Computed values

* intermetallic W2Ru3Ir3 (#38): DFT-PBEsol bulk elastic modulus 368 GPa
* VTaO4 (vanadium tantalum oxide) (#22): PET-OMat-S (machine-learned potential) (remark: not the ground state) bulk elastic modulus 172 GPa
* Pb2Sn2HgSe5 (lead tin mercury selenide) (#8): DFT-PBEsol bulk elastic modulus 43 GPa
* intermetallic CaPdIn5 (#123): PET-OMat-S (machine-learned potential) bulk elastic modulus 47 GPa
* ZnInGaTe3S (#1): MACE-MPA-0 (machine-learned potential) bulk elastic modulus 32 GPa
* In7N2P5 (#160): DFT-PBEsol bulk elastic modulus 75 GPa
* Ca3EuSn8 (P-3m1): DFT (r2SCAN) bulk elastic modulus 41 GPa
* TiAs2O6Br2 (#147): HSE06+D3(BJ) bulk elastic modulus 57 GPa
* YCuMnGe2 (I-4m2): HISS bulk elastic modulus 90 GPa
* SrYAgSeTe2 (#63): SevenNet-0 (machine-learned potential) bulk elastic modulus 41 GPa
* La2CdSi (Pmmm): hybrid DFT (HSE06) bulk elastic modulus 53 GPa
* Ta2WZrC4 (Cmmm): DFT-PBEsol bulk elastic modulus 329 GPa
* intermetallic MgSc2Au (#123): DFT-PBEsol bulk elastic modulus 72 GPa
* CsCl-type LuPd (Pm-3m): DFT-PBEsol bulk elastic modulus 113 GPa
* AuAlSnS4 (I-4): DFT-PBEsol bulk elastic modulus 37 GPa
* intermetallic Hf2CuIn (#123): HISS bulk elastic modulus 119 GPa
* K3BiF6 (potassium bismuth fluoride) (#146): DFT-PBEsol bulk elastic modulus 27 GPa
* Na2ZnSnSTe3 (Cm): PET-OMat-S (machine-learned potential) bulk elastic modulus 25 GPa
* intermetallic Ta2Fe2Ir3Rh (#69): MACE-MPA-0 (machine-learned potential) bulk elastic modulus 278 GPa
* ordered W0.75Mo0.25C (#187): PET-OMat-S (machine-learned potential) bulk elastic modulus 369 GPa
* intermetallic Ta3Cu2 (#139): DFT-PBEsol bulk elastic modulus 198 GPa
* LaIr2SiAs (I4mm): PET-OMAD-S (machine-learned potential) bulk elastic modulus 149 GPa
* intermetallic MgAgZn (#187): PET-MAD-S 1.6 (machine-learned potential) bulk elastic modulus 72 GPa
* Li6H5F (C2/m): DFT-PBEsol bulk elastic modulus 42 GPa